Calculated properties

| compound | system | method | remark | percolation barrier for permeation through the glass, measured from the free gas [eV] | energy barrier for diffusion along the easiest path through the glass (highest point minus lowest-energy site) [eV] | ZPVE contribution to the permeation energy barrier [eV] |
|---|---|---|---|---|---|---|
| densified a-SiO<sub>2</sub> | one Kr atom, at the migration bottleneck of one glass model, inside a ring with 9 Si and 9 O members, centred 1.43 Å from the nearest atom before gas insertion, tightest contact 2.59 Å from guest Kr to host O | r²SCAN+rVV10 | not checked against measurements; the glass is a bond-switching model | 3.94 | 3.39 | 0.02 |